First-principles data

Task: estimate the r²SCAN+rVV10 result for SiH3(NMe2) adsorbed on bare Si(111), with adatoms and rest atoms (2×2) (coverage 0.65 per nm², intact) (remark: at best metastable, as a reacted form is lower in r2SCAN+rVV10).
Answer: shortest bond from adsorbate N to surface Si 1.97 angstrom, largest Si-N bond length change upon adsorption 0.105 angstrom, largest C-N bond length change upon adsorption 0.042 angstrom and largest Si-H bond length change upon adsorption -0.012 angstrom

Task: estimate the r2SCAN meta-GGA result for Cl solute at the coincidence interface between Ru(0001) and Ti(0001) (substituting for Ru 0.4 Å from the interface plane, one solute atom per 1.01 nm², matched at 16:13 surface cells, rotated by 13.9°, Ti strained by 2.2% and 2.2%) (remark: not checked against measurements; an idealized interface, with no sites tried inside the Ti; a lower structure may exist; a lower, rearranged form isn't counted).
Answer: energy change on moving the solute from a substitutional site in bulk Ru to the segregation site -1.86 eV

Q: What does r2SCAN meta-GGA give for an In atom (bonded to 6 O; to 5 O without the defect; 2.61 Å from the defect) at interstitial H (charge -1; as a hydroxyl; nearest metals In at 2.6 Å, In at 2.8 Å, In at 2.8 Å, In at 2.8 Å and In at 3.2 Å) in indium zinc oxide (amorphous, 2 In per 1 Zn) (remark: such values missed their lab check, which had only other elements; a learned potential made the glass; it may ionize in a larger cell; metals trap two of the electrons, and in HSE06 such forms are almost never as stable as charge +1; includes a lasting rearrangement of the glass)?
A: The nuclear quadrupole interaction constant C_Q(¹¹⁵In) is 261 MHz and the quadrupolar asymmetry parameter η_Q is 0.57.

Q: What does HSE06 hybrid DFT give for the (C_O + Y_Hf) complex in hafnium(IV) oxide (HfO2) (Pca2_1) (charge 0, spin 1/2, on the O site with 4 Hf at a mean 2.18 Å, about C1 symmetry, nucleus: O with 3 Hf at 2.04 to 2.14 Å, 2.68 Å from the atom with the most spin) (remark: the electron may be partly the host's own)?
A: The principal component of A(¹⁷O) with the smallest absolute value is -6.71 MHz, the ¹⁷O HFC principal value A_ii (second largest in magnitude) is -6.81 MHz, the ¹⁷O principal hyperfine coupling constant (largest in magnitude) is -23.3 MHz and the core-polarization contribution to the ¹⁷O isotropic hyperfine coupling constant is 4.20 MHz.

Q: What does r2SCAN meta-GGA give for calcium and tantalum co-doped tetragonal-phase HfO2 (P42/nmc), at 6.25% and 12.5% of cation sites, respectively (stress-free, one quasi-random Hf26Ta4Ca2O64 cell) (remark: not checked against measurements; the tetragonal cell is distorted, and is tetragonal only on average)?
A: The ε_∞ (mean) is 4.66.

Q: What does r²SCAN + T-matrix give for As_Si in 4H-carborundum (4H polytype, quasi-cubic (k) Si site, charge +1) (remark: not checked against measurements; the defect's scattering is probably a little low; a charged defect's resonance can depend on the cell's size)?
A: The minimum resonant phonon-scattering frequency, sharp or broad, from the phase shifts δ(ω) is 7.2 THz.

Task: estimate the HSE06 hybrid DFT result for the (N_O + Zr_Al) complex in alpha-aluminum(III) oxide (charge +1, spin 1/2, about C1 symmetry, nucleus: N with 3 Al at 1.91 to 2.05 Å and 1 Zr at 2.18 Å, part of the defect and with the most spin).
Answer: nitrogen-14 hyperfine interaction tensor eigenvalue closest to zero -15.7 MHz, principal component of A(¹⁴N) with the second-largest magnitude -16.2 MHz, largest-magnitude principal component of the nitrogen-14 hyperfine interaction 97.6 MHz and core spin-polarisation contribution to the ¹⁴N Fermi contact term -37.4 MHz

Task: estimate the rev-vdW-DF2//r²SCAN+rVV10 result for NF3 adsorbed on bare rutile-phase SnO2(110) (coverage 0.78 per nm², reacted: split into NO (with O from the surface, unbound) and 3 × F (on Sn), 3 F-N bonds opened) (remark: not checked against measurements; depends on the slab's thickness; other products may be lower).
Answer: ΔE_ads, reactive, from the gas phase (exothermic < 0) -5.86 eV

Q: What does r2SCAN meta-GGA give for an ordered alloy with C on 1 of 8 In sites in InP (F-43m) (neutral In7CP8 cell of symmetry R3m, in tension along [111], other stresses relaxed) (remark: the cell distorts with no load, and only one orientation of that was followed)?
A: The lateral strain in the [1-10] direction at 1% elongation is -0.2 %, the lateral strain in the [1-10] direction at 2.5% elongation is -0.6 %, the lateral strain in the [1-10] direction at 5% elongation is -1.0 %, the lateral strain in the [1-10] direction at 7.5% elongation is -1.4 %, the lateral strain in the [1-10] direction at 10% elongation is -1.6 % and the lateral strain in the [1-10] direction at 12.5% elongation is -1.9 %.

Task: estimate the ωB97X-D3(BJ) result for the transition state for the gas-phase protolysis reaction BBr3 + HN(CH3)2 → BBr2N(CH3)2 + HBr (singlet path).
Answer: interatomic distance R(B-Br) of the cleaving bond 3.00 angstrom, B-Br Mayer bond order (breaking bond) 0.25, interatomic distance R(H-N) of the cleaving bond 1.14 angstrom, H-N Mayer bond order (breaking bond) 0.58, length of the developing boron–nitrogen bond 1.51 angstrom and Mayer bond order (MBO) of the B–N bond being formed 1.01

Task: estimate the TASK result for Zr on Si's site near the interface of Hf0.5Zr0.5O2/SiO2 on Si(001) (0.4 Å into the amorphous SiO2 from interface 3, the second interface of SiO2 with Hf0.5Zr0.5O2, at a site bonded to 4 O) (remark: one site in one model; shallow levels aren't counted).
Answer: single stable charge state over the full range of E_F in the Si gap 0.00 e

Task: estimate the HSE06 hybrid DFT result for Ni_Si in sinoite (disilicon dinitride oxide) (charge +1, spin 5/2, about C1 symmetry, nucleus: O with 1 Si at 1.61 Å and 1 Ni at 1.75 Å, 1.75 Å from the atom with the most spin).
Answer: isotropic hyperfine parameter a for ¹⁷O -14.4 MHz, uniaxial hyperfine constant b of the oxygen-17 nucleus (A∥ = a + 2b) -2.91 MHz, eQV_zz/h at the ¹⁷O nucleus -3.47 MHz, electric field gradient asymmetry parameter 0.54, Voronoi spin population of the atom 0.255 electrons and site-projected net spin of s character (PAW sphere) 0.010 electrons

Q: What does r2SCAN meta-GGA give for monoclinic (P21/c) HfO2 with Mg on 6.25% of the cation sites and compensating vacancies on 3.12% of the O sites (clamped to the polar phase's (111) plane at +2% biaxial strain, in its own lowest orientation, one quasi-random Hf30Mg2O62 cell) (remark: not checked against measurements)?
A: The energy above the polar Pca2_1 film is -5.2 meV per formula unit.

Q: What does PBE0-D3(BJ)/SMD//B3LYP-D4 give for the aqueous cleavage of the Si-Ge bond of SiH2(GeH3)-GeH3 (a cluster model of SiGe) by HF with acetic acid (3 further explicit waters, etchant at 1 mol/L, its parts already together, associative path) (remark: this method missed its lab check)?
A: The free energy of the pre-reaction complex with respect to the isolated reactants at 25 °C is 30.8 kJ/mol.

Q: What does harmonic transition-state theory on r²SCAN+rVV10//rev-vdW-DF2 give for the reaction SiH4* + Cl* → SiH3* + HCl* on Si-terminated PtSi(011) (axes b < a < c) precovered with 6.3 Cl per nm² (1.58 nm² cell) (remark: the same calculation in rev-vdW-DF2 missed its lab check on clean surfaces' barriers; the layer rearranges into a higher form than its reference, and a lower one may exist; only an estimate, as no saddle converged)?
A: The log10 of the site-normalized forward rate constant in s⁻¹ at unit coverages, 200 °C is 3.5, the log10 of the site-normalized forward rate constant in s⁻¹ at unit coverages, 300 °C is 4.7 and the log10 of the site-normalized forward rate constant in s⁻¹ at unit coverages, 400 °C is 5.6.

Q: What does CCSD(T)//ωB97X-D3(BJ) give for the gas-phase dissociative electron attachment e⁻ + TiCl3(NMe2) → TiCl3⁻ + NMe2 (remark: not checked against measurements; a large triples correction)?
A: The thermochemical threshold E_th(0 K) is 1.47 eV.

Q: What does r2SCAN meta-GGA give for an O atom (bonded to 1 In and 2 Ga; 3.83 Å from the defect) at interstitial H (charge -1; as H on metal; nearest metals Ga at 1.6 Å, In at 2.0 Å, Zn at 3.0 Å, Ga at 3.1 Å and In at 3.5 Å) in amorphous In-Ga-Zn-O (In:Ga:Zn = 2:3:1) (remark: such values missed their lab check; a learned potential made the glass; usually not the lowest form at this charge; includes a lasting rearrangement of the glass)?
A: The ¹⁷O QCC (C_Q) is 5.72 MHz and the quadrupolar asymmetry parameter η_Q is 0.28.

Q: What does transition-state theory on PBEsol with r²SCAN+rVV10's prefactor give for Al_1 on Au(100) (remark: the same calculation in r2SCAN+rVV10 missed its lab check on barriers; the prefactor is assumed, and may be tenfold off)?
A: The rate constant k_ex(25 °C) per path for exchange with a surface atom is 2e+10 s⁻¹, the rate constant k_ex(100 °C) per path for exchange with a surface atom is 6.5e+10 s⁻¹ and the rate constant k_ex(250 °C) per path for exchange with a surface atom is 2.5e+11 s⁻¹.

Q: What does ωB97X-D3(BJ) give for the gas-phase protolysis Ti(N(CH3)2)2Cl2 + N2H4 → Ti(N(CH3)2)(NH2NH)Cl2 + HN(CH3)2?
A: The molar activation entropy from infinitely separated reactants along the singlet reaction path at 1 bar and 298 K is -200.5 J/(mol K) and the ΔE_ZPE (singlet TS minus separated reactants) is -1.8 kJ/mol.

Task: estimate the LDA on r²SCAN+rVV10 geometries result for a shorted capacitor of polar (Pca21) ZrO2 (001) between CoAl(110) electrodes (8 cation planes thick, CsCl-type CoAl strained to fit the film, abrupt single-domain model, polarization counted from cubic fluorite, polarized from bottom to top, with one O moved from the film's outermost layer into the electrode at the top interface, one per 80 Å², neutral cell) (remark: the same calculation in r2SCAN+rVV10 missed its lab check; the electrode is strained by up to 6.5%).
Answer: film-to-electrode O transfer energy ΔE 2.20 eV

Q: What does ωB97X-D3(BJ) give for the reactant complex of the gas-phase reaction Hf(MeCp)2(CH3)2 + SiF(OH)(OSiH3)2 → Hf(OSiF(OSiH3)2)(MeCp)2(CH3) + CH4 (singlet; second reactant: a molecular model of a silanol beside a fluoride; surface modeled: silica)?
A: The Hf-C bond length (bond that breaks during the reaction) is 2.28 angstrom, the Hf-C MBO (bond broken on reaction) is 0.98, the H-O bond length (bond that breaks during the reaction) is 0.97 angstrom, the H-O MBO (bond broken on reaction) is 0.86, the r_Hf–O (bond formed during the reaction) is 3.96 angstrom and the Mayer bond order for the hafnium–oxygen bond established in the course of the reaction is 0.02.

Q: What does ωB97M-V/SMD//B3LYP-D4 give for TS4 of Si-O bond breaking in SiF3-OSiH3 (SiO2 cluster model) by H3PO4 in water (1 further explicit water, etchant at 1 mol/L, associative path; at this point: H transfer)?
A: The Wiberg bond order (WBO) of the silicon–oxygen bond to the leaving group is 0.36, the IAO atomic charge at the Si centre is 1.97 e and the q_IAO(leaving O) is -0.81 e.

Task: estimate the LAK on r²SCAN geometries result for a Zn atom (bonded to 5 O at 2.01 to 2.35 Å) in indium zinc oxide (amorphous, 5 In per 1 Zn) (defect-free, quenched sample 4) (remark: such values missed their lab check; a learned potential made the glass).
Answer: ⁶⁷Zn NMR quadrupolar coupling parameter C_Q 28.6 MHz

Q: What does r2SCAN meta-GGA give for Be on Ga's site next to interstitial H in zinc-blende GaAs (F-43m) (charge 0) (remark: such values missed their lab check, which had only other elements; one k-point can split like atoms by about 0.3 eV)?
A: The mean initial-state Ga 2p binding energy shift of 3 atoms at 3.8 Å from the defect centre, relative to the pristine crystal is 0.05 eV, the mean initial-state Ga 2p binding energy shift of 4 atoms at 4.0 Å from the defect centre, relative to the pristine crystal is 0.01 eV and the mean initial-state Ga 2p binding energy shift of 3 atoms at 4.3 Å from the defect centre, relative to the pristine crystal is -0.06 eV.

Q: What does G0W0@ωB97X-D3(BJ)//ωB97X-D3(BJ) give for gaseous RuCl2(NH2) (name: amidodichlororuthenium) (remark: not checked against measurements)?
A: The IE of occupied level 13, numbered from the top with degenerate levels merged is 15.7 eV, the IE of occupied level 14, numbered from the top with degenerate levels merged is 18.2 eV, the IE of occupied level 15, numbered from the top with degenerate levels merged is 24.3 eV and the IE of occupied level 16, numbered from the top with degenerate levels merged is 27.7 eV.

Q: What does r²SCAN+rVV10 give for adsorbed NH2 on a bare monoclinic WO3 (001) surface (coverage 0.92 per nm², intact)?
A: The adsorption-induced deformation energy of the surface is 0.23 eV, the adsorbate distortion energy is 0.04 eV, the interaction energy of the deformed adsorbate and surface is -1.61 eV, the change in nonlocal dispersion energy on adsorption is -0.18 eV, the zero-point vibrational energy difference upon adsorption is 0.13 eV and the maximum adsorbate vibrational wavenumber (harmonic approximation) is 3514 cm-1.

Q: What does HSE06-D3(BJ)//r²SCAN+rVV10 with a CCSD(T) cluster correction give for the etch step (*O)SiF3 + HF(g) + NH3(g) → *OH + NH3(g) + SiF4(g) (HF breaking the last Si-O back bond, with NH3 as the proton's relay; once the site has reacted with 2 HF) on (101) face of α-cristobalite SiO2 carrying 4.9 NH2 per nm² (1.63 nm² cell) (remark: not checked against measurements; the surface is metastable, as it has a lower form)?
A: The total binding energy of the two coadsorbed reactants relative to the free molecules and surface (negative if bound) is -1.06 eV, the reaction energy from separated reactants to separated products is 0.31 eV and the energy of the adsorbed products relative to the separated reactants is -0.78 eV.

Q: What does r²SCAN+rVV10 give for the band of the skeletal bend at CH bonded to two C and Ru (mixed with the Ru-C stretch of CH bonded to two C and Ru; the lower in wavenumber of 2 such; 2 modes per cell) at the reacting site before the step C5H5* + H* → CpH (earlier: CpH dissociates at a bond to H) on bare Ru(0001) (1.0 nm² cell)?
A: The contribution of the assigned motion to the band is 72 %.

Task: estimate the transition-state theory with Eckart tunneling on r²SCAN-D4//ωB97X-D3(BJ) result for the gas-phase ligand exchange Ru(MeCp)2 + Al(CH3)3 → Ru(MeCp)(CH3) + Al(MeCp)(CH3)2 (remark: not checked against measurements; in ωB97M-V at 300 °C it's limited by the products' separation, so only an upper bound; one step's saddle wasn't found in DFT).
Answer: base-10 logarithm of the limiting high-pressure rate constant k_∞ in cm³ molecule⁻¹ s⁻¹ at 100 °C -48.0, base-10 logarithm of the limiting high-pressure rate constant k_∞ in cm³ molecule⁻¹ s⁻¹ at 200 °C -39.3, base-10 logarithm of the limiting high-pressure rate constant k_∞ in cm³ molecule⁻¹ s⁻¹ at 300 °C -33.6 and base-10 logarithm of the limiting high-pressure rate constant k_∞ in cm³ molecule⁻¹ s⁻¹ at 400 °C -29.6

Task: estimate the r²SCAN+rVV10//rev-vdW-DF2 result for the NiSi(010) surface step Si2H6(ad) → SiH3SiH2(ad) + H(ad) (Ni/Si-terminated, cell edges b < a < c) (remark: the same calculation in rev-vdW-DF2 missed its lab check; further bonds break past the saddle).
Answer: transition-state level on the energy profile, with the gas-phase reactant as zero -1.49 eV

Task: estimate the DD-RSH-CAM result for C_Se in ordered Mg0.25Zn0.75Se (P-43m) (an ordered alloy).
Answer: ZPL position for electron capture by a center of charge 0 2.16 eV, lattice relaxation energy for electron capture by the 0 charge state 0.66 eV, mean phonon energy ħω for electron capture at q = 0 32 meV, HR factor S, lower limit (e⁻ capture, charge state 0) 20.6, classical nonradiative multiphonon (NMP) barrier for electron capture in charge state 0 0.85 eV and emission peak energy for radiative electron capture in charge state 0 1.50 eV

Q: What does BEEF-vdW on rev-vdW-DF2 geometries give for an ordered monolayer of the phosphonic acid C6H6F9O3P (R-PO(OH)2 → RPO3H* + ½ H2, R = 1H,1H,2H,2H-perfluorohexyl) on bare Co(0001) (3.17 molecules per nm², 1 per cell) (remark: not checked against measurements)?
A: The monolayer formation energy per molecule from the uncoated substrate and the vapor (negative values favorable) is -1.67 eV and the work function Φ of the uncoated substrate is 5.14 eV.